Calculated properties

YScInN3 (space group No. 44) / PBE / mean electron effective mass 0.40 electron masses
ordered Mg0.5Cd0.5ZnSiO4 (space group No. 5), -1% equibiaxial strain in (010) / SCAN / mean electron effective mass 0.36 electron masses
MoPt5 (space group No. 8), +3% equibiaxial strain in (001) / AM05 / density of states within about 0.2 eV of the Fermi level 0.934 states/eV per atom
RuSi2 (space group Fm-3m), on the lattice of NiSi2 / PET-MAD-S 1.6 (machine-learned potential) (remark: without LO-TO splitting) / highest zone-center phonon frequency 370 cm⁻¹
ordered Al0.5In0.5GaS3 (space group No. 146), +1.2% equibiaxial strain in (0001) / PBEsol / calculated smallest direct gap 1.053 eV
ordered In0.5GaAl0.5O3 (space group No. 146), +0.5% equibiaxial strain in (0001) / PBE / volume 10.6 Å³ per atom
Bi2PbSnO6 (space group Pmm2) / PBE0 / calculated band gap 2.44 eV
GaSi2 (space group No. 164), at the lattice parameters of GaAl2 / r²SCAN (remark: doubtful) / mean Fermi velocity 12.49 10⁵ m/s
Sc2GaAl2Sb5 (space group No. 9) / PBEsol / hole mass (harmonic mean over directions) 0.382 m_e / energy relative to the Imm2 order 2.850 meV/atom
V3Al (space group Pm-3n) / PBE (remark: doubtful: it includes the strain energy of another functional's geometry) / formation energy -0.13 eV per atom
Sr2TiRuO6 (space group No. 87), -0.5% equibiaxial strain in (001) / PBE / volume 12.2 Å³ per atom
CdZn3S3Se (space group Pm) / PBEsol / hole mass (harmonic mean over directions) 0.352 m_e / shear modulus (Hill average) 26.83 GPa / Young's modulus (Hill average) 71.36 GPa / Poisson's ratio (Hill average) 0.330 / longitudinal speed of sound in a polycrystal 4.735 km/s
laffittite (AgHgAsS3), +0.8% equibiaxial strain in (010) / r²SCAN / longest distance from S to its first shell of neighbours 2.957 Å / strain normal to the (010) plane -0.606 %
MnZn2O3 (space group No. 71) / PBE+U / lattice constant a 3.095 Å / lattice constant b 4.418 Å / lattice constant c 9.303 Å
TaNb2V3N6 (space group Pm), -3% uniaxial strain along [010] / PBEsol / density of states within about 0.4 eV of the Fermi level 0.165 states/eV per atom / energy relative to the unstrained cell 15.44 meV/atom / uniaxial stress, positive in tension -17.76 GPa
In2Ga5As2Sb5 (space group No. 8) / PET-OMat-S (machine-learned potential) / shear modulus (Hill average) 25.93 GPa / Young's modulus (Hill average) 64.88 GPa